Formula	System	Theory	Remark	Result
short-circuited Mo(110)/Hf0.5Zr0.5O2(001)/Mo(110) capacitor with a polar Pca2_1 film	8 cation planes thick, ordered alloy, bcc Mo strained to fit the film, abrupt single-domain model, polarization counted from cubic fluorite, with Ti in place of all the outermost cations at its top interface	LDA on r2SCAN+rVV10 geometries	not checked against measurements	difference between the polarities in the two interfaces' mean electron barrier (polarized up minus down) 0.43 eV; energy difference between the polarities (polarized up minus down) -0.60 J/m²
short-circuited Al(111)/wurtzite Al0.67Sc0.33N(0001)/Al(111) capacitor	8 cation planes thick, ordered alloy with zigzag chains of the rarer cation, fcc Al strained to fit the film, abrupt single-domain model, with 1/3 F added for each outermost cation at its top interface	LDA on r2SCAN+rVV10 geometries	not checked against measurements; an electrode reconstructed	difference between the polarities in the two interfaces' mean electron barrier (polarized up minus down) -0.54 eV; energy difference between the polarities (polarized up minus down) -0.24 J/m²
MFM capacitor of tetragonal (P4mm) BaTiO3 (001) with its Ru-terminated RuAl(001) top and bottom electrodes shorted	16 cation planes thick, ending in TiO2 below and BaO above, CsCl-type RuAl strained to fit the film, abrupt single-domain model	PBEsol on r2SCAN+rVV10 geometries	not checked against measurements; the electrode is strained by up to 5.9%; carriers spilled into the film in r2SCAN+rVV10, so barriers and fields reflect a pinned band edge, not the interface	difference between the polarities in the two interfaces' mean electron barrier (polarized up minus down) 0.25 eV
TiN/o-Hf0.5Zr0.5O2/TiN stack in short circuit ((001)-oriented Pca2_1 film, Ti-terminated (111) electrodes)	8 cation planes thick, ordered alloy, rock-salt TiN strained to fit the film, abrupt single-domain model, polarization counted from cubic fluorite, with 1/2 O removed for each outermost cation at its top interface	PBEsol on r2SCAN+rVV10 geometries	not checked against measurements	difference between the polarities in the two interfaces' mean electron barrier (polarized up minus down) -0.03 eV; energy difference between the polarities (polarized up minus down) 0.00 J/m²
shorted SrRuO3(001)/BaTiO3(001)/SrRuO3(001) MFM stack (tetragonal P4mm ferroelectric, RuO2 electrode termination)	17 cation planes thick, ending in BaO, cubic perovskite SrRuO3 strained to fit the film, abrupt single-domain model, with Sr in place of all the outermost cations at its top interface	TASK on r2SCAN+rVV10 geometries	not checked against measurements; sensitive to spin	difference between the polarities in the two interfaces' mean electron barrier (polarized up minus down) -0.04 eV
short-circuited W(110)/Hf0.5Zr0.5O2(001)/W(110) capacitor with a polar Pca2_1 film	8 cation planes thick, ordered alloy, bcc W strained to fit the film, abrupt single-domain model, polarization counted from cubic fluorite, with Ta in place of all the outermost cations and 1/2 O added for each outermost cation at its top interface	TASK on r2SCAN+rVV10 geometries	not checked against measurements	difference between the polarities in the two interfaces' mean electron barrier (polarized up minus down) -0.66 eV